Calculated properties

AuCl₂I₂Rb (space group P2₁/c) by r2SCAN+rVV10 => quadrupole coupling size (Au) 127 MHz, highest NQR line (Au) 67.2 MHz
Tl2CrSnBr6 (space group P-1) by HSE06 => sizes of the largest moments within atomic spheres (Cr) 3.56 μB
TaN(112̄0) (P6̄2m) on orthorhombic As₂O₅(100) by r2SCAN+rVV10 => interface dipole -0.92 eV
Cl₆Cs₂HgPd (space group I4/mmm) by r2SCAN+rVV10 and r2SCAN => electron polaron mass 1.6 m_e, hole polaron mass 2.0 m_e
AlIrRh₆ (space group P4/mmm), 193Ir Mössbauer spectrum by r2SCAN => quadrupole splitting (Ir) 0.02 mm/s, field gradient Vzz (Ir) 0.11 ×10²¹ V/m², field gradient's asymmetry (Ir) 0.00
Cu₂O₂S₂Sr₂Zn (space group I4/mmm) by r2SCAN with spin–orbit coupling => undoped Seebeck coefficient with scattering by density of states (600 K) -1025 μV/K
HfVPd6 (space group P63/mmc) by r2SCAN with spin–orbit coupling => magnetic anisotropy constant 0.021 MJ/m³, magnetic anisotropy energy 0.016 meV per magnetic atom
Y8PtZn2 (space group C2/m) by r2SCAN => field gradient Vzz (Pt) 6.06 ×10²¹ V/m², field gradient's asymmetry (Pt) 0.71
AuCs₆H₄ (space group Cmcm), 197Au Mössbauer spectrum by r2SCAN+rVV10 => quadrupole splitting (Au) 1.24 mm/s, field gradient Vzz (Au) 10.5 ×10²¹ V/m², field gradient's asymmetry (Au) 0.88
FO₃VZn (space group P2₁/m) by r2SCAN => rms displacement along one axis at 298 K (Zn) 0.099 Å, rms displacement along one axis at 298 K (V) 0.067 Å, rms displacement along one axis at 298 K (O) 0.093 Å, rms displacement along one axis at 298 K (F) 0.100 Å
hexagonal lanthana, iridium at the lanthanum position, in the growth that favours it most by r2SCAN with HSE06 band edges => formation energy with Fermi level at valence band top (charge +1) 0.05 eV, formation energy with Fermi level at valence band top (charge -1) 4.81 eV, formation energy with Fermi level at valence band top (charge -2) 7.96 eV
AlCa₂Ir₂ (space group C2/c) by r2SCAN => quadrupole coupling size (Ir) 651 MHz, highest NQR line (Ir) 329 MHz
zinc-blende indium antimonide by MS2 => energy of formation -0.1 eV/atom; vs experimental value: formation enthalpy = -30.5 kJ/mol (zincblende, 300 K)
Au₂IrLa₃Mg₃ (space group P6̄2m) by r2SCAN => field gradient's asymmetry (La) 0.54
tetragonal CuAlSe₂(101)/tetragonal ZnSnP₂(101) interface, lattice match 2 by HSE06 (remark: this method missed its lab check) => valence offset (film less substrate) -0.37 eV, conduction offset (film less substrate) 0.21 eV
Br₈ClNb₂ (space group P1̄) by r2SCAN+rVV10 shifted to the HSE06 gap => refractive index at 589 nm (at 40° from c) 1.89, refractive index at 589 nm (at 47° from b) 2.43, refractive index at 589 nm (at 34° from a) 2.89
Br₆CuOs (space group C2/m), 189Os Mössbauer spectrum by r2SCAN+rVV10 => quadrupole coupling (Os) 11.93 mm/s, field gradient Vzz (Os) 16.7 ×10²¹ V/m², field gradient's asymmetry (Os) 0.16
2H-molybdenum disulphide (space group P6₃/mmc), lithium at the molybdenum position by DD-RSH-CAM (remark: further charges may be stable) => zero phonon line (hole capture at charge -2) 0.91 eV, relaxation energy (hole capture at charge -2) 0.04 eV, emission peak if radiative (hole capture at charge -2) 0.86 eV, emission width at 300 K (hole capture at charge -2) 0.11 eV
CuNbO3 (space group P21/c), Mg on Cu's site, in the growth that favours it most by r2SCAN with HSE06 band edges (remark: further charges may be stable) => formation energy with Fermi level in mid gap 0.51 eV
Ag₃AuLa₂Sn₄ (space group P4̄m2) by r2SCAN => quadrupole coupling size (Au) 101 MHz, highest NQR line (Au) 50.3 MHz
Ca2InSbO6 (space group P21/c), holes by HSE06 with spin–orbit coupling (remark: The holes are so heavy that they may hop rather than move in bands, which the calculation assumes) => Seebeck coefficient at 600 K (doping 1e+18 per cm³) 834 μV/K, Seebeck coefficient at 600 K (doping 1e+19 per cm³) 636 μV/K, Seebeck coefficient at 600 K (doping 1e+20 per cm³) 438 μV/K, Seebeck coefficient at 600 K (doping 1e+21 per cm³) 243 μV/K
Cr(110) on LiAlO2(100) (γ-LiAlO2 structure) by r2SCAN+rVV10 => spacing 1.68 Å
Au₄Mg₂Pd (space group I4/mmm) by r2SCAN => field gradient Vzz (Au) 24.1 ×10²¹ V/m², field gradient's asymmetry (Au) 0.89, quadrupole coupling size (Au) 319 MHz, highest NQR line (Au) 179 MHz
tetragonal AgTaF₆(102) on trigonal GeO₂(101̄1) by r2SCAN+rVV10 => work of separation 0.39 J/m², interface dipole 0.89 eV